Simulation summary

Crystal  System  Theory  Remark  Result
(Al, Ta) co-doped rutile TiO₂ with 1 Al and 1 Ta on Ti sites in 8 formula units  lowest-energy configuration found, (101) film coherently strained to MoO₂, space group P1, ideal rutile axes  PBEsol on r2SCAN+rVV10 geometries  not checked against measurements; for one orientation of the dopants  mean Born effective charge of Ta along a 6.43 e; mean Born effective charge of Ta along b 6.54 e; mean Born effective charge of Ta along c 8.49 e; mean Born effective charge of O along a -2.52 e; mean Born effective charge of O along b -2.65 e; mean Born effective charge of O along c -3.35 e
(Al, Ta) co-doped rutile TiO₂ with 1 Al and 1 Ta on Ti sites in 8 formula units  lowest-energy configuration found, (101) film coherently strained to IrO₂, space group P1, ideal rutile axes  PBEsol on r2SCAN+rVV10 geometries  not checked against measurements; for one orientation of the dopants  mean Born effective charge of Ta along a 7.28 e; mean Born effective charge of Ta along b 7.02 e; mean Born effective charge of Ta along c 8.59 e; mean Born effective charge of O along a -3.00 e; mean Born effective charge of O along b -2.87 e; mean Born effective charge of O along c -3.40 e
anatase TiO₂ co-doped with 1 Nd and 1 Ta on Ti sites per 8 formula units  space group P1, fully optimized lattice, most stable atomic arrangement found, axes referred to ideal anatase with a ≤ b  PBEsol on r2SCAN+rVV10 geometries  not checked against measurements  mean Born effective charge of Ta along a 8.80 e; mean Born effective charge of Ta along b 7.07 e; mean Born effective charge of Ta along c 7.14 e; mean Born effective charge of O along a -3.08 e; mean Born effective charge of O along b -3.01 e; mean Born effective charge of O along c -2.67 e
rutile cell of 8 TiO₂ formula units with substitution of 2 Ta for Ti and 2 N for O  most stable ordering identified (P1), optimized at zero stress, undistorted rutile axes labeled so that a ≤ b  PBEsol on r2SCAN+rVV10 geometries  not checked against measurements  mean Born effective charge of Ta along a 7.85 e; mean Born effective charge of Ta along b 7.70 e; mean Born effective charge of Ta along c 8.70 e; mean Born effective charge of Ti along a 5.85 e; mean Born effective charge of Ti along b 5.93 e; mean Born effective charge of Ti along c 7.35 e
(Al, Ta) co-doped rutile TiO₂ with 1 Al and 1 Ta on Ti sites in 8 formula units  lowest-energy configuration found, (101) film coherently strained to SnO₂, space group P1, ideal rutile axes  PBEsol on r2SCAN+rVV10 geometries  not checked against measurements; for one orientation of the dopants  mean Born effective charge of Ta along a 6.63 e; mean Born effective charge of Ta along b 6.40 e; mean Born effective charge of Ta along c 8.43 e; mean Born effective charge of O along a -2.58 e; mean Born effective charge of O along b -2.56 e; mean Born effective charge of O along c -3.33 e
(Al, Ta) co-doped rutile TiO₂ with 1 Al and 1 Ta on Ti sites in 8 formula units  most stable candidate in the search, -2% biaxially strained (110) layer with Cm symmetry, rutile prototype axes with b ≥ a  PBEsol on r2SCAN+rVV10 geometries  not checked against measurements; for one orientation of the dopants  mean Born effective charge of Ta along a 6.82 e; mean Born effective charge of Ta along b 6.82 e; mean Born effective charge of Ta along c 8.59 e; mean Born effective charge of O along a -2.80 e; mean Born effective charge of O along b -2.80 e; mean Born effective charge of O along c -3.34 e